Computed values

| Formula | System | Functional | Remark | Result |
|---|---|---|---|---|
| N adatom on Rh(111) already carrying 9.9 CO species/nm² | surface cell area 1.01 nm² | rev-vdW-DF2 | - | q_Bader(ads) -0.64 e; adsorption-induced work function shift Δφ -0.12 eV; highest harmonic wavenumber of the adsorbate 534 1/cm |
| SiH3CH3 on Si-terminated tetragonal MoSi2(112) with 5.6 preadsorbed I atoms per nm² | surface cell area 1.24 nm² | rev-vdW-DF2 | the surface itself rearranges; the search may have missed a lower arrangement of the layer | q_Bader(ads) -0.03 e; adsorption-induced work function shift Δφ -0.03 eV; highest harmonic wavenumber of the adsorbate 3021 1/cm |
| Ru(acac)2(CO)2 adsorbed on Ru(0001) precovered with 15.7 Zn per nm² | 1.59 nm² cell, acac: acetylacetonate | rev-vdW-DF2 | - | q_Bader(ads) -0.09 e; adsorption-induced work function shift Δφ -0.43 eV; highest harmonic wavenumber of the adsorbate 3111 1/cm |
| HCOO adsorbed on Mo(110) with a precoverage of 2.7 N(CH3)2 nm⁻² | surface cell area 1.12 nm² | rev-vdW-DF2 | - | q_Bader(ads) -1.33 e; adsorption-induced work function shift Δφ -0.08 eV; highest harmonic wavenumber of the adsorbate 2983 1/cm |
| NF3 adsorption on Si(100)-2×1 with a single F on each atom of every dimer | adsorbed without dissociation, 0.85/nm² | r²SCAN+rVV10 | at best metastable, as a reacted form is lower in r2SCAN+rVV10 | total Bader charge summed over the adsorbate atoms, net of nuclear charge -0.01 e; vacuum level shift ΔE_vac due to adsorption -0.16 eV |
| Hf(cyclo[CCHCHCHCH])Cp(NH)Cl adsorbed on Hf/N-terminated HfN(100) | - | rev-vdW-DF2 | - | q_Bader(ads) -1.44 e; Δφ on adsorption at 1.54 nm² per adsorbate 0.25 eV; highest harmonic wavenumber of the adsorbate 3420 1/cm |
| Al(acac) adsorbed on Al/Cu-terminated η2-CuAl(001) (axes b < c < a) | acac: acetylacetonate | rev-vdW-DF2 | - | q_Bader(ads) -1.27 e; Δφ on adsorption at 1.23 nm² per adsorbate -0.33 eV; highest harmonic wavenumber of the adsorbate 3060 1/cm |
| hydroxylated MgO(111) carrying 13.1 bridging OH per square nanometre, with adsorbed CF2 | adsorbed without dissociation, 1.09/nm² | r²SCAN+rVV10 | at best metastable, as a reacted form is lower in r2SCAN+rVV10 | total Bader charge summed over the adsorbate atoms, net of nuclear charge -0.24 e; vacuum level shift ΔE_vac due to adsorption 1.97 eV |
| CoCl adsorbed on Si-terminated CoSi2(111) precovered with 10.8 H per nm² | 1.12 nm² cell | rev-vdW-DF2 | - | q_Bader(ads) -0.55 e; adsorption-induced work function shift Δφ 0.17 eV; highest harmonic wavenumber of the adsorbate 303 1/cm |
| SiH2I2 adsorbed on a silicon-terminated NiSi2(111) slab precovered with 15.6 nickel atoms per nm² | surface cell area 1.15 nm² | rev-vdW-DF2 | an adsorbed state may be short-lived; it may split as it lands | q_Bader(ads) -0.08 e; adsorption-induced work function shift Δφ -0.05 eV; highest harmonic wavenumber of the adsorbate 1665 1/cm |
| Ni(EtCp)2 adsorbed on Ni/Si-terminated NiSi(111) precovered with 3.9 CH3 per nm² | surface cell area 1.54 nm² | rev-vdW-DF2 | - | q_Bader(ads) -1.02 e; adsorption-induced work function shift Δφ -0.16 eV; highest harmonic wavenumber of the adsorbate 3153 1/cm |
| TiF4 adsorbed on the clean m-HfO2(-111) surface | adsorbed without dissociation, 0.76/nm² | r²SCAN+rVV10 | - | total Bader charge summed over the adsorbate atoms, net of nuclear charge -0.38 e; vacuum level shift ΔE_vac due to adsorption 0.67 eV |
| HBr adsorbed on bare GaSb(110) | coverage 0.63 per nm², intact | r²SCAN+rVV10 | at best metastable, as a reacted form is lower in r2SCAN+rVV10 | total Bader charge summed over the adsorbate atoms, net of nuclear charge 0.02 e; vacuum level shift ΔE_vac due to adsorption -0.22 eV |
| atomic H adsorbed on Al-terminated RuAl(100) precovered with 14.9 H per nm² | 1.07 nm² cell | rev-vdW-DF2 | - | q_Bader(ads) -0.43 e; adsorption-induced work function shift Δφ -0.07 eV; highest harmonic wavenumber of the adsorbate 1688 1/cm |
| Cu(cyclo[CCH2CH2CHCHCH2CH2CH]) adsorbed on Al/Cu-terminated θ-CuAl2(101) | - | rev-vdW-DF2 | - | q_Bader(ads) -1.17 e; Δφ on adsorption at 1.41 nm² per adsorbate -0.66 eV; highest harmonic wavenumber of the adsorbate 3039 1/cm |
| atomic H adsorbed on Ni-terminated δ-Ni2Si(100) (axes b < a < c) precovered with 1.9 Cl per nm² | surface cell area 1.05 nm² | rev-vdW-DF2 | - | q_Bader(ads) -0.20 e; adsorption-induced work function shift Δφ 0.04 eV; highest harmonic wavenumber of the adsorbate 1362 1/cm |
| CH3 adsorbed on Al/Sc-terminated Al3Sc(111) precovered with 2.5 Me-amd per nm² | 2.03 nm² cell, Me-amd: N,N'-dimethylacetamidinate | rev-vdW-DF2 | - | q_Bader(ads) -0.78 e; adsorption-induced work function shift Δφ 0.00 eV; highest harmonic wavenumber of the adsorbate 2975 1/cm |
| atomic F adsorbed on Si-terminated TaSi2(10-12) precovered with 19.6 F per nm² | 1.53 nm² cell | rev-vdW-DF2 | the surface itself rearranges; the layer rearranges into a lower form than its reference; the layer has a lower arrangement that the search missed; may include a further rebuilding of the surface | q_Bader(ads) -0.83 e; adsorption-induced work function shift Δφ 0.05 eV; highest harmonic wavenumber of the adsorbate 671 1/cm |
| CH2OH adsorbed on the (111) face of iridium with an existing adlayer of 1.9 acac/nm² | 1.61 nm² cell, acac: acetylacetonate | rev-vdW-DF2 | - | q_Bader(ads) -0.08 e; adsorption-induced work function shift Δφ -0.12 eV; highest harmonic wavenumber of the adsorbate 3057 1/cm |
| SiH3SiH2SiH2 adsorbate on the CoSi(100) slab with mixed Co–Si termination and a pre-existing adlayer of 4.3 PF3 units per nm² | surface cell area 1.17 nm² | rev-vdW-DF2 | an adsorbed state may be short-lived | q_Bader(ads) 0.16 e; adsorption-induced work function shift Δφ -0.04 eV; highest harmonic wavenumber of the adsorbate 2175 1/cm |
| SiH2(NEt2)2 adsorbed on W(110), with half a layer of O in threefold hollows (2×1) | adsorbed without dissociation, 0.59/nm² | r²SCAN+rVV10 | at best metastable, as a reacted form is lower in r2SCAN+rVV10 | total Bader charge summed over the adsorbate atoms, net of nuclear charge -0.11 e; ΔWF on adsorption -0.84 eV |
| SiH3(NMe2) adsorbed on bare diamond(100), with symmetric dimers (2×1) | adsorbed without dissociation, 0.99/nm² | r²SCAN+rVV10 | a lower magnetic state wasn't used; at best metastable, as a reacted form is lower in r2SCAN+rVV10 | total Bader charge summed over the adsorbate atoms, net of nuclear charge 0.08 e; vacuum level shift ΔE_vac due to adsorption -0.56 eV |
| octafluorocyclobutane adsorbed on hydroxylated wurtzite ZnO(0001), with 5.6 bridging OH per nm² | adsorbed without dissociation, 0.92/nm² | r²SCAN+rVV10 | the slab has an unscreened polarization field | total Bader charge summed over the adsorbate atoms, net of nuclear charge -0.07 e; vacuum level shift ΔE_vac due to adsorption 0.04 eV |
| SiH3Cl adsorbed on Si-terminated IrSi(011) (axes b < a < c) precovered with 2.5 CH2CHCH2 per nm² | surface cell area 1.57 nm² | rev-vdW-DF2 | - | q_Bader(ads) -0.02 e; adsorption-induced work function shift Δφ 0.15 eV; highest harmonic wavenumber of the adsorbate 2186 1/cm |